DFT results

Compound, Space group, System, Method, Theoretical band gap [eV]
O6Si2Sn, "C222, no. 21", at the lattice parameters of GeSi2O6, HSE06, 5.1